1. CaMg$_{2}$N$_{2}$O$_{8}$ (No. 147): r²SCAN+rVV10 volume per atom 11.7 A^3/atom
2. BaCu$_{2}$Ga (No. 166): DFT (LDA) volume per atom 21.2 A^3/atom
3. TaNb5N6 (P-6m2): DFT-PBEsol volume per atom 10.4 A^3/atom
4. vanadium niobium molybdenum phosphide VNbMoP3 (R3), (0001)-plane biaxial strain: -1.6%: SOGGA volume per atom 13.8 A^3/atom
5. Ca2HgO3 (R-3m): SevenNet-0 (machine-learned potential) volume per atom 16.6 A^3/atom
6. Al$_{2}$PoS$_{4}$ (No. 87): DFT-PBEsol volume per atom 23.2 A^3/atom
7. Cd$_{6}$S$_{2}$Se$_{3}$Te (No. 156): r²SCAN+rVV10 volume per atom 28.2 A^3/atom
8. Pb$_{6}$STe$_{5}$ (No. 12): MACE-MPA-0 (machine-learned potential) volume per atom 34.0 A^3/atom
9. MoPd8 (I4/mmm): EAM (force field) volume per atom 15.1 A^3/atom
10. AlCo$_{2}$Cu (No. 69): MACE-MPA-0 (machine-learned potential) volume per atom 11.6 A^3/atom
11. CsHg$_{2}$Li$_{2}$RbTe$_{4}$ (No. 35): DFT-r2SCAN volume per atom 36.2 A^3/atom
12. Bi4Se3 (R-3m): MACE-MPA-0+D3(BJ) (machine-learned potential) volume per atom 30.2 A^3/atom
13. wurtzite-derived N$_{3}$PZn$_{2}$, -1% uniaxial strain along [100]: DFT (LDA) volume per atom 10.1 A^3/atom
14. Ba$_{2}$FeHfO$_{6}$ (No. 225): SCAN volume per atom 13.2 A^3/atom
15. MoNi$_{2}$Pt (No. 25): revTPSS volume per atom 12.7 A^3/atom
16. SrCuSi (P63/mmc): r²SCAN+SOC volume per atom 22.6 A^3/atom